{"compound": "inward diffusion of N at the Nb(110) surface", "system": "1.6 N atoms/nm², from its most stable site on the surface to that up to 2.15 Å deep", "method": "rev-vdW-DF2 + harmonic transition-state theory", "remark": "this method missed its lab check", "common logarithm of the first-order rate constant (s⁻¹) at 200 °C": -0.3, "common logarithm of the first-order rate constant (s⁻¹) at 300 °C": 2.0, "common logarithm of the first-order rate constant (s⁻¹) at 400 °C": 3.6}